Computed values

formula  system  theory  remark  harmonic vibrational frequency [cm⁻¹]
α-cristobalite SiO2(101) with 4.9 single silanols per nm²  loss peak (mostly the antisymmetric deformation of CH3 bonded to Si) in the infrared difference spectrum (after less before, reacting groups only, field normal to the surface, 20 cm-1 line width) of the step O-SiMe3* + BCl3 → O-BCl2* + SiMe3Cl (earlier: SiMe3(NMe2) binds at O-H and loses NMe2 as HNMe2), 1.6 nm² cell  r²SCAN+rVV10  such values missed their lab check in r2SCAN+rVV10; the product may have lower forms  1464